First-principles data

crystal, system, theory, result
"strontium-doped HfO₂, antipolar orthorhombic phase (Pbca), 3.12% of cation sites doped, 1.56% of oxygen sites vacant as compensation", "polar-phase (001) in-plane lattice, ε_∥ = -3%, this phase in its lowest-energy epitaxial orientation, single quasirandom Hf₃₁SrO₆₃ supercell", r2SCAN+rVV10, effective coordination number of Sr 6.2; mean bond length of Sr 2.449 Å; effective coordination number of Hf 6.7; mean bond length of Hf 2.122 Å; effective coordination number of O 3.4; mean bond length of O 2.121 Å
"strontium-doped ZrO₂, antipolar orthorhombic phase (Pbca), 3.12% of cation sites doped, 1.56% of oxygen sites vacant as compensation", "polar-phase (111) in-plane lattice, ε_∥ = -1%, this phase in its lowest-energy epitaxial orientation, single quasirandom Zr₃₁SrO₆₃ supercell", r2SCAN+rVV10, effective coordination number of Sr 6.2; mean bond length of Sr 2.447 Å; effective coordination number of Zr 6.7; mean bond length of Zr 2.141 Å; effective coordination number of O 3.4; mean bond length of O 2.141 Å